DFT results

formula  symmetry  system  theory  remark  result  observed
hafnium cobalt silicide (HfCo6Si6)  No. 191  Co-site Fe, 5.56% Fe  HSE06  doubtful: the cells may differ in a second way, such as a distortion that only some of them made, so their differences needn't come from the stated change  density of electronic states g(E) within roughly 0.4 eV on either side of the Fermi level 0.275 states/eV per atom  -
Bi2Si3O9  No. 176  -  HSEsol  -  calculated max. energy gap near EF 4.998 eV; calculated highest occupied to lowest unoccupied eigenvalue gap 4.998 eV  -
intermetallic MnCo5Ga4(110) slab  No. 123  8.0 Å film  HSE06  -  calculated band-gap energy 0.00 eV  -
VMo7  R-3m  Hf substituting for V, 1 in 4  r2SCAN+SOC  doubtful: it includes the strain energy of another functional's geometry  ΔE_sub 0.18 eV  -
Sc3SiC  No. 221  -  HSE06  -  density of electronic states g(E) within roughly 0.4 eV on either side of the Fermi level 0.376 states/eV per atom  -
InSbSe  No. 8  sheet, 1 layer  r2SCAN+D3(BJ)  -  cleavage energy Ecl 0.25 J/m^2  -
intermetallic SrIr2In2  No. 139  -  PBEsol  -  density of electronic states g(E) within roughly 0.4 eV on either side of the Fermi level 0.535 states/eV per atom  -
intermetallic Cu3Sn  No. 194  Sn-site Ta, 1 in 6  PET-OMAD-S (machine-learned potential)  -  ΔE_sub 1.17 eV  -
intermetallic MgRhNiIn(110) slab  No. 216  4.4 Å film  HSE06  -  density of electronic states g(E) within roughly 0.2 eV on either side of the Fermi level 0.410 states/eV per atom  -
lanthanum cobalt nickel oxide (La4CoNi3O10)  No. 2  -  PBEsol  -  net magnetization 0.21 μ_B/atom  -
potassium dichloroiodate(I)  No. 166  neutral antisite I on the Cl sublattice, 28-atom cell, from the pure elements  r2SCAN  -  defect formation enthalpy ΔHf 0.56 eV  -
SrMnO3  Pm-3m  -  vdW-DF2  -  density of electronic states g(E) within roughly 0.4 eV on either side of the Fermi level 0.418 states/eV per atom; spin polarization near the Fermi level 72.58 %; maximum local spin moment 2.522 μ_B  ordered moment 2.6 μB (cubic, for Mn, 77 K)
GaAlPAs(11-20) slab  No. 156  5.9 Å film  TASK  -  calculated Eg^dir 2.067 eV  -
intermetallic TiNbRu2  No. 123  -  MS-B86bl  -  density of electronic states g(E) within roughly 0.4 eV on either side of the Fermi level 0.770 states/eV per atom  -
intermetallic TaNbNi  No. 69  -  PBEsol  without LO-TO splitting  highest optical phonon frequency at Γ 333 cm⁻¹  -
CoNi  Pnma  (100) surface, 8.5 Å film  r2SCAN  -  work function φ 4.76 eV  -
nickel gallium antimonide (Ni5Ga2Sb)  No. 139  (100) slab, 9.3 Å film  rev-vdW-DF2  doubtful: the average over energy may be far from the value at the Fermi level itself, and can even change the other way  density of electronic states g(E) within roughly 0.2 eV on either side of the Fermi level 0.627 states/eV per atom  -
RhCo3N  Pm-3m  neutral N vacancy, 40-atom cell  TASK  doubtful  M_tot per cell 54.47 μ_B  -
cesium tribromide(11-20) slab  No. 166  9.6 Å film  HISS+SOC  -  E_vac − E_CBM 3.95 eV  -
TlSe-type InGaTe2  No. 140  In-site Pb, 1 in 8  optB86b-vdW  doubtful: it includes the strain energy of another functional's geometry  ΔE_sub 0.19 eV  -
intermetallic SrTl(110) slab  No. 221  17.0 Å film  PBEsol+D3(BJ)  -  calculated band-gap energy 0.00 eV  -
intermetallic Ru3IrCu2Al6  No. 99  neutral Ru-site vacancy (site 3 of 3), 48-atom cell  PBEsol  -  density of electronic states g(E) within roughly 0.4 eV on either side of the Fermi level 0.408 states/eV per atom  -
intermetallic PuIn(110) slab  No. 123  11.0 Å film  LDA  -  γ_surf 1.19 J/m^2  -
CaLa2RhO6  R-3  -  PBEsol  -  formation energy per atom -2.61 eV atom⁻¹  -